We ran DFT-LDA on tetragonal GeZrSi2O8 (I-4m2) and found that its computed VBM–CBM gap is 0.95 eV. We ran DFT (PBEsol) on tetragonal BaAg2GeS4 (I-42m) (+3% biaxial strain parallel to (001)) and found that its lattice strain perpendicular to the (001) planes is -3.934 %. We ran PET-OMAD-S (machine-learned potential) on rhombohedral ordered HgSe0.5Te0.5 (R3m) and found that its lowest zone-centre optic mode frequency (negative when imaginary) is 14.97 1/cm. When rhombohedral RuNiSi4 (R-3m) (P = 12 GPa) is calculated with AM05, the atomic volume is 13.0 Å³/atom. We ran HSE06@PBE on monoclinic GeSi2O6 (C2) (+1.5% biaxial strain parallel to (100)) and found that its computed VBM–CBM gap is 6.26 eV. When trigonal CaTi2PAs (P3m1) (P = 4 GPa) is calculated with PET-OMat-S (machine-learned potential), the atomic volume is 19.7 Å³/atom. When orthorhombic ZrHf2Nb (Pmm2) is calculated with DFT (PBE), the lowest zone-centre optic mode frequency (negative when imaginary) is 35.41 1/cm. When monoclinic ordered In0.5Ga0.5P (Cm) is calculated with DFT (PBEsol), the hole effective mass mh* harmonically averaged over directions is 0.175 m0.